First-principles data

## *RuOF → *RuF + *O over Ru(0001)
rev-vdW-DF2 results
remark: this method missed its lab check
activation barrier relative to the adsorbed reactant: 0.25 eV

## *MoF5 → *MoF4 + *F over Mo(321)
rev-vdW-DF2 results
remark: this method missed its lab check; it probably has a faster way to split
activation barrier relative to the adsorbed reactant: 0.03 eV
transition-state level on the energy profile, with the gas-phase reactant as zero: -4.71 eV